Computed values

Hg1 In2 Te2 (#2), substitutional Cd impurity at the In site (Cd_In) (next to 2 Hg and 4 Te), sublattice concentration 1/12 by DFT (LDA) (remark: doubtful: it includes the strain energy of another functional's geometry) -> substitution energy E_sub 0.3 eV
Al2 Ge1 La2 O10 Si1 (#5) by DFT-r2SCAN -> formation energy per atom -3.2 eV/atom
P1 Se4 Y1 (#2) by HSE06+D3(BJ) -> calculated E_gap 2.0 eV
Cu2 Ni1 Rh1(0 1 0) surface (#12), 6.4 Å thick layer by BLYP (remark: doubtful: it includes the strain energy of another functional's geometry) -> surface energy 1.5 J/m2
SnPt2S2Se4 (C2/m), sheet, 2 layers by HSE06+D3 -> calculated E_gap 1.7 eV
Hg2 In3 Li3 Se8 (#81) by DFT-HSE06 -> formation energy per atom -0.8 eV/atom
Cu2 Ru1 Y4 Zn1(11-20) surface (#166), 4.9 Å thick layer by DFT-r2SCAN -> mean nearest-neighbor separation 2.719 Å, vertical distance between the film's topmost and bottommost nuclei 2.757 Å, minimum atomic pair distance r_min 2.678 Å
HfZrC (P3m1) by DFT-PBEsol -> bulk elastic modulus 132 GPa
L12 TiIr3 (#221) by HSE12s -> density of states N(E) averaged over approximately EF ± 0.4 eV 0.495 states/eV per atom
Mn1 Ni3 Sc2 (#194) by DFT-PBEsol -> total magnetic moment per atom 0.5 μB/atom
Be1 Cu2 Ge1 S4 (#5) by SCAN0 -> optical transition energy (median) 7.646 eV
Al1 Ge3 Sr2 Zn4 (#115), neutral Al-on-Zn antisite (Al_Zn) (site 1 of 3), 30-atom supercell by DFT-r2SCAN -> mean outward NN displacement Δr around the defect -0.010 Å, maximum host-atom displacement Δr_max 0.045 Å